{"formula": "CaHgO2", "sg": "No. 166", "xc": "r²SCAN", "shear modulus [GPa]": 17, "Young's modulus [GPa]": 47}
{"formula": "Cu3Nd3Sb4", "sg": "No. 220", "xc": "r²SCAN", "shear modulus [GPa]": 53, "Young's modulus [GPa]": 129}
{"formula": "Hf11N10Sn2", "sg": "No. 194", "xc": "r²SCAN", "shear modulus [GPa]": 132, "Young's modulus [GPa]": 325}
{"formula": "Fe5Pd3", "sg": "C2/m", "xc": "r²SCAN", "shear modulus [GPa]": 46, "Young's modulus [GPa]": 127}
{"formula": "Al4Nb3O14", "sg": "No. 2", "xc": "r²SCAN", "shear modulus [GPa]": 103, "Young's modulus [GPa]": 266}
{"formula": "Sm2(O2)(SeO3)2·2H2O", "sg": "No. 14", "xc": "r2SCAN+rVV10", "shear modulus [GPa]": 26, "Young's modulus [GPa]": 62}
{"formula": "GdHf2N2O4Rb3", "sg": "No. 12", "xc": "r²SCAN", "shear modulus [GPa]": 59, "Young's modulus [GPa]": 147}
{"formula": "MnO7Si2Sr2 melilite", "xc": "r2SCAN+U", "shear modulus [GPa]": 39, "Young's modulus [GPa]": 101}